Computed values

## TiMoSe2Te2 (space group Pm)
DFT (LDA) results
density of states within about 0.4 eV of the Fermi level: 0.646 states/eV per atom